First-principles data

According to r²SCAN+SOC, tetragonal MgZrZn$_2$ in P4/mmm, tetragonal has a calculated band gap of 0.00 eV.

According to rev-vdW-DF2, the (1 0 1) surface plane of tetragonal Ti$_3$WIr$_2$ in P4/mmm, tetragonal (8.8 Å film) has a calculated band gap of 0.00 eV.

At the HSE06+D3 level, As2Se3 in C2/m shows a calculated band gap of 1.13 eV. Experiment gives As2Se3 (amorphous) an optical gap of 1.8 eV (approximate).

At the DFT-HSE06 level, monoclinic Ca$_2$Pd$_2$Bi in C2/c, monoclinic shows a calculated band gap of 0.00 eV.

According to TPSS, Pt2BiSbAs2 in P21 has a calculated band gap of 0.00 eV.

At the DFT-HSE06 level, the (11-20) surface of HfTiN in P3m1 (15.5 Å film) shows a calculated band gap of 0.00 eV.

At the r²SCAN+D3(BJ) level, the (10-10) surface of Ti4Ru in R-3m (8.9 Å film) shows a calculated band gap of 0.00 eV.

According to DFT-r2SCAN, orthorhombic LaPd$_2$Au in Pmma, orthorhombic has a calculated band gap of 0.00 eV.

According to DFT-HSE06, tetragonal Cs$_2$HfBrCl$_4$I in I4mm, tetragonal has a calculated band gap of 4.26 eV.

According to DFT-HSE06, the (11-20) surface plane of rhombohedral Sc$_2$AsS in R-3m, rhombohedral (5.6 Å film) has a calculated band gap of 0.00 eV.

At the HSE06+D3(BJ) level, a sheet of Nb2Sn3S7Se3 in Cm (2 layers) shows a calculated band gap of 0.34 eV.

At the HSEsol level, the (1 0 0) surface plane of tetragonal CaRuCoSi$_2$ in I-4m2, tetragonal (6.0 Å film) shows a calculated band gap of 0.00 eV.